| formula | system | method | DOS within ~0.2 eV of E_F [states/eV per atom] | average Fermi velocity [10⁵ m/s] | strain energy E_s [meV per atom] | mean in-plane stress (negative in compression) [GPa] |
|---|---|---|---|---|---|---|
| CaF2-type CoSi2 | (111) biaxial strain, ε_∥ = -2.25%, ε_⊥ = 0 | DFT (PBEsol) | 0.319 | 7.831 | 19.38 | -11.50 |